First-principles data

At the r2SCAN molecular dynamics level, one impact of a neutral 25 eV Xe atom on rearranged form of amorphous SiO2 with F (incident along the normal, on a line that passes 0.56 Å from F 1.4 Å below the top and 0.92 Å from Si 2.3 Å below the top, slab at 0 K) (remark: the total energy wasn't well conserved; the slab is thin for this impact; one trajectory, not a mean; a learned potential made the glass) shows an E_kin of the remaining atoms at the final time step (669 fs) of 2.21 eV, a net potential energy gained by the end of the 669 fs simulation of 4.80 eV and an energy lost to the surrounding solid (modeled as damping) by the end of the simulation at 669 fs of 17.01 eV.